Simulation summary

## Ti2PdPtZn4 (P-4m2)
r2SCAN meta-GGA results
spectral width of the indefinite-permittivity range: 0.00 eV
mean imaginary dielectric constant ε₂ due to interband transitions at wavelengths of 800 to 2500 nm: 30

## Na2MnBr2Cl2 (Cmmm)
r2SCAN + spin-orbit coupling results
magnetocrystalline anisotropy energy per unit volume: 0.12 MJ/m³
magnetocrystalline anisotropy energy: 0.13 meV per magnetic atom